First-principles data

When a (100) slab of MgMo₂Si₂ (space group P4/mbm) (t_film = 9.9 Å) is calculated with HSE06 hybrid DFT, the calculated band gap is 0.00 eV.
We ran DFT (PBEsol) on a (10-10) film of GdPdAl (about 12 Å thick, with Y for the outermost Gd) and found that its density of states within about 0.2 eV of the Fermi level is 0.756 states/eV per atom, its spin polarisation near the Fermi level is 2.34 % and its largest spin moment on one atom is 6.995 μB.
We ran TM on a (100) slab of BaFeP (space group P4/nmm) (t_film = 5.7 Å) and found that its density of states within about 0.2 eV of the Fermi level is 0.847 states/eV per atom, its spin polarisation near the Fermi level is -21.48 % and its largest spin moment on one atom is 2.249 μB.
We ran HSEsol on the neutral B interstitial in MgCu₉In₂ (space group C2/m) (supercell size: 36 atoms) and found that its density of states within about 0.4 eV of the Fermi level is 0.271 states/eV per atom.
When LiCuAg2Cl4 (space group I-42m) is calculated with HSE06 hybrid DFT, the hole mass (harmonic mean over directions) is 2.904 m_e, the median energy of the optical transitions is 10.16 eV and the energy of mixing from LiAg3Cl4 and LiCu3Cl4 in the I-42m structure is 5.396 meV/atom.
We ran r²SCAN+rVV10+SOC on a 2D form of HfSnPtS₆ (space group P312) (4-layer-thick film) and found that its ionization potential is 6.74 eV.
When In₅As₃S₃ (space group Pm) is calculated with HSE06 hybrid DFT, the calculated widest gap near the Fermi level is 0.972 eV and the calculated gap between filled and empty levels is 0.972 eV.
When Sc₅SnTe₅ (space group C2/m) is calculated with HSE06 hybrid DFT, the calculated band gap is 0.00 eV.
When a Br dopant on a Se site (next to 1 La, 3 Na and 2 Y) in Na₂LaYSe₄ (space group P2/m) (1/16 substitution) is calculated with r²SCAN+D3(BJ) (remark: doubtful), the net spin moment of the cell is 0.352 μB and the largest spin moment on one atom is 0.034 μB.
When the (100) surface of Sb2OS2 (space group Cmc21) (3.9 Å film) is calculated with TASK (remark: doubtful: the cells may differ in a second way, such as a distortion that only some of them made, so their differences needn't come from the stated change), the calculated band gap is 2.11 eV.
When a Pt dopant on a Fe site in Nb₂FeB₂ (space group P4/mbm) (1/6 substitution) is calculated with DFT (PBEsol), the lattice constant a is 5.844 Å, the lattice constant c is 3.294 Å, the mean distance from the doped site to its 4 nearest neighbours is 2.394 Å and the change in volume per atom is 1.451 %.
We ran MACE-MPA-0 (machine-learned potential) on a Pb dopant on a Bi site in ullmannite-type IrBiSe (1/8 substitution) and found that its substitution energy is 0.46 eV.